crystal & space group & theory & remark & ΔE$_{mix}$ vs. I4/mmm Li$_2$CN$_2$ and I4/mmm Li$_2$CP$_2$ [meV atom⁻¹] \\
\hline
Li4C2P3N & Amm2 & DFT (LDA) & doubtful: it includes the strain energy of another functional's geometry & 26.11 \\